DFT results

Ga2AgLiS4 [I-42m, No. 121], +1.2% biaxial strain in the (001) plane by HSE06 (remark: without LO-TO splitting) => highest optical phonon frequency at Γ 379 cm^-1
GaSF [R3m, No. 160] by rVV10 (remark: without LO-TO splitting) => highest optical phonon frequency at Γ 594 cm^-1